First-principles data

When an interstitial Ga atom (Gaᵢ) in hexagonal B2 Ti1 (P6/mmm) is calculated with optB86b-vdW on r2SCAN geometries (remark: not checked against measurements; may not be converged with the cell's size; it pushes an atom of B off its site), the E_sol(Ga) vs. bulk Ga is 9.11 eV. We ran r2SCAN on B trapped at a vacancy of Si in TiSi2 (Cmcm) (the lowest of the inequivalent Si sites, B next to 2 Si and 6 Ti, including the vacancy's formation, B taken from α-rhombohedral B, removed Si referred to the pure element) (remark: not checked against measurements) and found that its dissolution energy neglecting zero-point vibrations is 0.33 eV. We ran r2SCAN on C trapped at a vacancy of Ir in tetragonal Ir1 O2 (P4₂/mnm) (C adjacent to 3 O, counting the cost of creating the vacancy, diamond as C source, pure Ir as sink for the removed atom) (remark: not checked against measurements) and found that its dissolution energy neglecting zero-point vibrations is 2.45 eV. When one triplet O2 molecule in amorphous-phase Zr₂Al₂O₇ (deepest energy well in a single cell, centered 0.97 Å from the closest atom of the undisturbed matrix, with a closest contact of 2.00 Å between O and Al) is calculated with PBE0-D3(BJ) on r2SCAN+rVV10 geometries (remark: not checked against measurements; a learned potential made the glass; bonds of the glass change; the search can miss sites where the gas takes an electron or reacts), the incorporation energy relative to the isolated gas species (negative if bound) is 1.80 eV. We ran optB86b-vdW on r2SCAN geometries on a Be-on-Ru substitution (BeRu) in tetragonal Al3 Ru2 (I4/mmm) (chemical potentials bounded by the elemental phases or spontaneous vacancy formation, competing compounds not considered) (remark: not checked against measurements) and found that its Be impurity formation energy in the Ru-rich limit, referenced to bulk Be is 1.89 eV and its Be impurity formation energy in the Al-rich limit, referenced to bulk Be is 0.21 eV. We ran r2SCAN+rVV10 on rescaled r2SCAN geometries on F trapped at a vacancy of C in hexagonal C1 Mo1 (P6̄m2) (F coordinated by 6 Mo and 8 C, vacancy formation energy included, F referenced to F₂ gas and removed C to elemental C) (remark: not checked against measurements) and found that its dissolution energy neglecting zero-point vibrations is -0.82 eV and its heat of solution with the ZPE correction calculated in r2SCAN is -0.79 eV. We ran optB86b-vdW on r2SCAN geometries on Ir on Ti's site in TiC (Fm-3m) (remark: not checked against measurements) and found that its Ir impurity formation energy, referenced to bulk Ir and bulk Ti is 3.68 eV. We ran optB86b-vdW on r2SCAN geometries on an Au-on-C substitution (AuC) in orthorhombic C1 Mo2 (Pbcn) (remark: not checked against measurements) and found that its solution energy of Au relative to bulk Au and diamond is 6.71 eV. When N trapped at a vacancy of Ru in RuO2 (P42/mnm) (N next to 1 O, one O atom moved from its own site to a site of Ru, including the vacancy's formation, N taken from NH3 with release of H2, removed Ru referred to the pure element) is calculated with r2SCAN+rVV10 on rescaled r2SCAN geometries (remark: not checked against measurements; run without spin, though r2SCAN would give the crystal moments), the dissolution energy neglecting zero-point vibrations is 5.97 eV and the heat of solution with the ZPE correction calculated in r2SCAN is 5.59 eV. When an additional platinum atom in the amorphous Al₂O₃ matrix (charge state q = +2, electron chemical potential at midgap, average over the cells' most stable sites) is calculated with DD-PBE0 on r2SCAN geometries (remark: not checked against measurements; a learned potential made the glass), the solution energy relative to a free platinum atom is -2.03 eV. We ran PBEsol on rescaled r2SCAN geometries on F trapped at a vacancy in cubic Au (Fm3̄m) (F coordinated by 12 Au, vacancy formation energy included, F referenced to gas-phase F₂) (remark: not checked against measurements; it has a very soft mode at the vacancy, so its vibrations are rough) and found that its heat of solution with the ZPE correction calculated in r2SCAN is -0.67 eV. When an additional gallium atom in the amorphous Ti₄₂Si₈N₅₀ matrix (initially placed in the largest voids and relaxed, averaged over sites) is calculated with r2SCAN (remark: not checked against measurements; a learned potential made the glass; the glass settled further at some sites), the E_sol vs. bulk Ga is 0.48 eV. We ran RPBE on r2SCAN geometries on an additional potassium atom in the amorphous Ti₃₈B₂₅N₃₇ matrix (initially placed in the largest voids and relaxed, averaged over sites) (remark: not checked against measurements; a learned potential made the glass) and found that its E_sol vs. bulk K is 2.35 eV. When B trapped at a vacancy of Zr in cubic C1 Zr1 (Fm3̄m) (B (4 C neighbours), off-lattice host C, energy incl. vacancy formation, B delivered from B₂H₆ with H₂ released, μ_Zr = pure Zr) is calculated with RPBE on rescaled r2SCAN geometries (remark: not checked against measurements), the dissolution energy neglecting zero-point vibrations is 6.04 eV and the heat of solution with the ZPE correction calculated in r2SCAN is 5.70 eV. When an additional rhodium atom in the amorphous Al₂SiO₅ matrix (net charge 0, mean of per-cell minimum-energy sites) is calculated with PBEsol on r2SCAN geometries (remark: not checked against measurements; a learned potential made the glass), the E_sol vs. bulk Rh is 3.39 eV and the solution energy relative to a free rhodium atom is -3.28 eV. When one HF molecule in glassy SiO_x at x = 1.5 (Si₄₄O₆₆ structural model) (deepest energy well in a single cell, centered 2.74 Å from the closest atom of the undisturbed matrix, with a closest contact of 1.75 Å between H and O) is calculated with rev-vdW-DF2 on r2SCAN+rVV10 geometries (remark: not checked against measurements; the glass is a bond-switching model), the incorporation energy relative to the isolated gas species (negative if bound) is -0.52 eV. When H trapped at a vacancy of Si in cubic Co1 Si1 (P2₁3) (H neighboring 3 Co, incl. Si vacancy formation, μ_H from H₂(g), μ_Si from pure Si) is calculated with r2SCAN+rVV10 on rescaled r2SCAN geometries (remark: not checked against measurements), the dissolution energy neglecting zero-point vibrations is 2.33 eV and the heat of solution with the ZPE correction calculated in r2SCAN is 2.38 eV. We ran RPBE on rescaled r2SCAN geometries on an interstitial C atom (Cᵢ) in hexagonal Al1 N1 Ti2 (P6₃/mmc) (energetically preferred kick-out site, C on the N site with the N atom pushed off-lattice, C coordinated by 6 Ti, CH₄ as C source, H₂ as by-product) (remark: not checked against measurements; the lowest interstitial has a host atom off its site, which may take a high barrier to reach; in the undisturbed crystal it would dissolve less, bind to vacancies more strongly and perhaps move faster) and found that its dissolution energy neglecting zero-point vibrations is 1.89 eV and its heat of solution with the ZPE correction calculated in r2SCAN is 1.36 eV. We ran PBEsol on r2SCAN geometries on Re on Si's site in RuSi (Pm-3m) (remark: not checked against measurements; may not be converged with the cell's size) and found that its Re impurity formation energy, referenced to bulk Re and bulk Si is 3.83 eV. We ran r2SCAN on an extra V atom in amorphous Ti38B25N37 (relaxed from the largest voids, mean over sites) (remark: not checked against measurements; a learned potential made the glass; the glass settled further at some sites) and found that its E_sol vs. bulk V is -0.71 eV. We ran r2SCAN+rVV10 on rescaled r2SCAN geometries on O trapped at a vacancy of N in TiTaN2 (I41/amd) (O next to 3 Ta and 3 Ti and 2 N, including the vacancy's formation, O taken from O2 gas, removed N referred to the pure element) (remark: not checked against measurements; the real crystal is probably full of vacancies, unlike this ideal one) and found that its dissolution energy neglecting zero-point vibrations is -1.41 eV and its heat of solution with the ZPE correction calculated in r2SCAN is -1.40 eV. We ran PBEsol on rescaled r2SCAN geometries on H trapped at a vacancy of Ta in hexagonal Si2 Ta1 (P6₂22) (H coordinated by 2 Si and 1 Ta, vacancy formation energy included, H referenced to H₂ gas and removed Ta to elemental Ta) (remark: not checked against measurements) and found that its dissolution energy neglecting zero-point vibrations is 3.55 eV and its heat of solution with the ZPE correction calculated in r2SCAN is 3.60 eV. We ran PBEsol on r2SCAN geometries on a Nb-on-Ti substitution (NbTi) in tetragonal Al3 Ti1 (I4/mmm) (chemical potentials bounded by the elemental phases or spontaneous vacancy formation, competing compounds not considered) (remark: not checked against measurements) and found that its Nb impurity formation energy in the Ti-rich limit, referenced to bulk Nb is -0.09 eV and its Nb impurity formation energy in the Al-rich limit, referenced to bulk Nb is -1.71 eV. We ran r2SCAN+rVV10 on rescaled r2SCAN geometries on I trapped at a vacancy of Ni in orthorhombic Ni1 Si1 (Pnma) (I coordinated by 5 Ni and 4 Si, one Si displaced from its site onto the Ni sublattice, vacancy formation energy included, I referenced to I2 gas and removed Ni to elemental Ni) (remark: not checked against measurements) and found that its dissolution energy neglecting zero-point vibrations is 6.56 eV and its heat of solution with the ZPE correction calculated in r2SCAN is 6.59 eV. We ran r2SCAN on r2SCAN+rVV10 geometries on one Kr atom in amorphous-phase HfAl₂O₅ (deepest energy well in a single cell, centered 0.64 Å from the closest atom of the undisturbed matrix, with a closest contact of 2.62 Å between Kr and Al) (remark: not checked against measurements; a learned potential made the glass; bonds of the glass change) and found that its incorporation energy relative to the isolated gas species (negative if bound) is 2.12 eV. When a Sc-on-Al substitution (ScAl) in hexagonal Al1 C1 Ta2 (P6₃/mmc) is calculated with RPBE on r2SCAN geometries (remark: not checked against measurements), the Sc impurity formation energy, referenced to bulk Sc and bulk Al is 0.71 eV. When an Ag substitutional on N in VN (P-6m2) (chemical potentials bounded by the elemental phases or spontaneous vacancy formation, competing compounds not considered) is calculated with RPBE on r2SCAN geometries (remark: not checked against measurements), the Ag impurity formation energy in the V-rich limit, referenced to bulk Ag is 9.05 eV and the Ag impurity formation energy in the N-rich limit, referenced to bulk Ag is 11.00 eV. We ran RPBE on r2SCAN geometries on an Ag-on-vanadium substitution (Ag_V) in trigonal N1 V2 (P3̄1m) (chemical potentials bounded by the elemental phases or spontaneous vacancy formation, competing compounds not considered) (remark: not checked against measurements) and found that its Ag impurity formation energy in the V-rich limit, referenced to bulk Ag is 4.14 eV and its Ag impurity formation energy in the N-rich limit, referenced to bulk Ag is 2.87 eV. We ran rev-vdW-DF2 on r2SCAN+rVV10 geometries on one N2 molecule in amorphous-phase Sc₂O₃ (deepest energy well in a single cell, centered 0.87 Å from the closest atom of the undisturbed matrix, with a closest contact of 2.30 Å between N and Sc) (remark: not checked against measurements; a learned potential made the glass; bonds of the glass change; for the intact gas, which may also react with the glass) and found that its incorporation energy relative to the isolated gas species (negative if bound) is 1.95 eV. We ran PBEsol on rescaled r2SCAN geometries on an interstitial S atom (Sᵢ) in cubic Al2 Pt1 (Fm3̄m) (energetically preferred kick-out site, S on the Pt site with the Pt atom pushed off-lattice, S coordinated by 8 Al, H₂S as S source, H₂ as by-product) (remark: not checked against measurements; the lowest interstitial has a host atom off its site, which may take a high barrier to reach; in the undisturbed crystal it would dissolve less, bind to vacancies much more strongly and perhaps move faster) and found that its dissolution energy neglecting zero-point vibrations is -0.17 eV and its heat of solution with the ZPE correction calculated in r2SCAN is -0.27 eV. When an interstitial Ir solute atom in hydrogenated amorphous silicon carbonitride SiCN:H (21% H) (charge state q = +2, electron chemical potential at midgap, average over the cells' most stable sites) is calculated with r2SCAN (remark: not checked against measurements; the glass is a bond-switching model; the guest binds to a flaw of the glass in some cells; the glass settled further in some cells; an electronic state is unsure), the E_sol vs. bulk Ir is 1.73 eV and the solution energy relative to a free iridium atom is -5.37 eV. We ran r2SCAN on r2SCAN+rVV10 geometries on one Kr atom in amorphous GeS2 (at one cell's lowest site, centred 3.7 Å from the nearest atom of the undisturbed glass, closest contact Kr to S 3.71 Å) (remark: not checked against measurements; a learned potential made the glass) and found that its incorporation energy relative to the isolated gas species (negative if bound) is -0.11 eV.